Calculated properties

* hydroxylated α-Al2O3(0001), with 15.3 bridging OH per nm², Ru atom (in C5H5Ru; bonded to 5 C, and to 3 O of the surface) of the adsorbed product of the step O-H* + RuCp2 → O-Ru(C5H5)* + CpH, coverage 0.73 per nm²: r2SCAN ΔSCF on r2SCAN+rVV10 geometries (remark: not checked against measurements; the product may have lower forms; less sure for a transition metal in a compound) core-level Ru 3d5/2 binding-energy shift (relative to Ru bonded to 10 C in gaseous RuCp2) -0.91 eV, initial-state part of the Ru 3d5/2 shift (relative to Ru bonded to 10 C in gaseous RuCp2) -0.31 eV, final-state (screening) part of the Ru 3d5/2 shift (relative to Ru bonded to 10 C in gaseous RuCp2) -0.60 eV